Formula; System; Method; Remark; Result
slab model of the tetragonal ZrO2 (110) surface (P42/nmc, free-standing, 8 cation layers); indexed using lattice constants 3.6 × 3.6 × 5.2 Å, uncoated, variable-cell relaxation in plane, as-cut area basis; r2SCAN+rVV10; not checked against measurements; "mean metal–ligand bond distance ⟨d⟩ in metal layer 1 numbered from the surface and averaged over the two faces 2.064 Å; mean metal–ligand bond distance ⟨d⟩ in metal layer 2 numbered from the surface and averaged over the two faces 2.142 Å; mean metal–ligand bond distance ⟨d⟩ in metal layer 3 numbered from the surface and averaged over the two faces 2.164 Å; mean metal–ligand bond distance ⟨d⟩ in metal layer 4 numbered from the surface and averaged over the two faces 2.161 Å"
freestanding (111)-oriented Hf0.5Zr0.5O2 thin film 5 cation layers thick, cut from the ferroelectric orthorhombic Pca2_1 phase; polar axis c, Hf and Zr in alternate planes, at -1.5% biaxial strain, with 1 × (OH⁻ added on the positive face and H⁺ added on the negative face) per 44 Å² cell; r2SCAN+rVV10; not checked against measurements; "average bond length in cation layer 1 from the positive polar surface 2.132 Å; average bond length in cation layer 2 from the positive polar surface 2.129 Å; average bond length in cation layer 3 from the positive polar surface 2.130 Å; average bond length in cation layer 4 from the positive polar surface 2.129 Å; average bond length in cation layer 5 from the positive polar surface 2.109 Å"